Simulation summary

According to DFT (r2SCAN), AlCr$_{5}$Se$_{8}$ (F$\bar{4}$3m) has an average electron effective mass of 1.20 m0.
At the DFT (r2SCAN) level, RbKSeO$_{3}$ (P$\bar{3}$m1) shows an average electron effective mass of 1.60 m0.
According to DFT (r2SCAN), Ca$_{2}$AgTaO$_{6}$ (P2$_{1}$/m) has an average electron effective mass of 1.70 m0.
At the r2SCAN+rVV10 level, Ba$_{2}$AgUS$_{5}$ (Cmc2$_{1}$) shows an average electron effective mass of 13.00 m0.
At the r2SCAN+rVV10 level, RbLiSeCl$_{6}$ (P312) shows an average electron effective mass of 4.30 m0.
At the DFT (r2SCAN) level, BaZrTeO6 (P-31c) shows an average electron effective mass of 0.82 m0.
According to r2SCAN+rVV10, C4HN5 (P21/c) has an average electron effective mass of 2.70 m0.
According to r2SCAN+rVV10, C5H13ClN2O2 (P21) has an average electron effective mass of 7.40 m0.
According to DFT (r2SCAN), K4SiO4 (P21/c) has an average electron effective mass of 0.51 m0.
According to DFT (r2SCAN), Pb$_{4}$Zr$_{2}$Sb$_{2}$O$_{13}$ (Imm2) has an average electron effective mass of 0.38 m0.
According to r2SCAN+rVV10, KTlPb$_{2}$Br$_{6}$ (R3) has an average electron effective mass of 0.91 m0.
According to r2SCAN+U+rVV10, Ca$_{3}$Fe$_{2}$O$_{5}$Br$_{2}$ (I4/mmm) has an average electron effective mass of 27.00 m0.
At the r2SCAN+U level, spinel LiFeCr$_{4}$O$_{8}$ shows an average electron effective mass of 12.00 m0.
According to r2SCAN+rVV10, CsZnScS3 (Cmcm) has an average electron effective mass of 1.10 m0.
At the r2SCAN+rVV10 level, RaSr$_{4}$Se$_{5}$ (C2/m) shows an average electron effective mass of 0.41 m0.
At the DFT (r2SCAN) level, PbHF$_{3}$ (P2$_{1}$/m) shows an average electron effective mass of 1.10 m0.
According to r2SCAN+U, K$_{2}$HgUI$_{6}$ (R3) has an average electron effective mass of 16.00 m0.
According to r2SCAN+rVV10, TiF$_{4}$ (titanium tetrafluoride) (Pnma) has an average electron effective mass of 9.30 m0.
According to DFT (r2SCAN), LiBaHf$_{2}$F$_{11}$ (I4/m) has an average electron effective mass of 10.00 m0.
According to r2SCAN+U, MgMn$_{5}$Cr(PO$_{4}$)$_{6}$ (P1) has an average electron effective mass of 2.40 m0.
According to r2SCAN+U+rVV10, FeSb$_{2}$F$_{12}$ (P$\bar{1}$) has an average electron effective mass of 0.75 m0.
According to r2SCAN+rVV10, C$_{15}$H$_{8}$ClNO$_{2}$ (P$\bar{1}$) has an average electron effective mass of 9.20 m0.
According to DFT (r2SCAN), K4Pa3UN8 (R-3m) has an average electron effective mass of 8.70 m0.
According to r2SCAN+U, LaCe$_{2}$O$_{4}$I (P4/mmm) has an average electron effective mass of 1.40 m0.
At the DFT (r2SCAN) level, CdS$_{2}$O$_{7}$ (cadmium disulfate) (P2$_{1}$/c) shows an average electron effective mass of 0.67 m0.
At the DFT (r2SCAN) level, HfCrFeAl (F$\bar{4}$3m) shows an average electron effective mass of 1.60 m0.
At the r2SCAN+U level, ZnMnSn$_{2}$O$_{6}$ (R3) shows an average electron effective mass of 0.26 m0.
According to r2SCAN+U, RbMnMo$_{2}$O$_{8}$ (C2/m) has an average electron effective mass of 26.00 m0.
According to DFT (r2SCAN), TiRhSn (Cm) has an average electron effective mass of 3.20 m0.
At the r2SCAN+U level, BaCoO$_{3}$ (barium cobaltite) (C2) shows an average electron effective mass of 4.20 m0.
At the DFT (r2SCAN) level, Ag$_{5}$PS$_{4}$Cl$_{2}$ (Amm2) shows an average electron effective mass of 0.27 m0.
At the r2SCAN+U level, SrCaMn$_{2}$O$_{6}$ (Cmmm) shows an average electron effective mass of 0.45 m0.